PBEsol predicts that ReAu$_{3}$Cu (space group C2/c, monoclinic) (biaxially strained by -1% in the (100) plane) has a DOS near E$_{F}$ (about ±0.2 eV) of 0.829 states/eV per atom, a DOS spin polarization near E$_{F}$ of 0.32 %, a maximum spin magnetic moment on a single atom of 0.935 Bohr magnetons and a mean in-plane normal stress in the tension-positive convention of -3.376 GPa.

r²SCAN+rVV10 gives FeCo$_{3}$Ge (space group Cmcm, orthorhombic) (under 6 GPa pressure) a DOS near E$_{F}$ (about ±0.2 eV) of 0.528 states/eV per atom, a DOS spin polarization near E$_{F}$ of -37.08 % and a maximum spin magnetic moment on a single atom of 3.002 Bohr magnetons.

mTASK gives CsTcF$_{6}$ (space group R$\bar{3}$m, rhombohedral) (remark: doubtful: a missing or small moment may come from starting with too little spin, or none) a DOS near E$_{F}$ (about ±0.2 eV) of 2.053 states/eV per atom.

HSE12 gives IrNi6Au (space group P4/mmm) (on the lattice of IrNi6Cu) a DOS near E$_{F}$ (about ±0.2 eV) of 0.253 states/eV per atom, a DOS spin polarization near E$_{F}$ of -28.35 % and a maximum spin magnetic moment on a single atom of 1.064 Bohr magnetons.